Simulation summary

gas-phase reaction BiH2(vinyl) → BiH2 + vinyl by r2SCAN-D4//PBE0-D3(BJ) (remark: not checked against measurements) => enthalpy of bond dissociation at 298 K 213.3 kJ mol⁻¹
gas-phase reaction GeH2(NHMe2) → GeH2 + HNMe2 by ωB97M(2)//PBE0-D3(BJ) (remark: not checked against measurements) => enthalpy of bond dissociation at 298 K 122.8 kJ mol⁻¹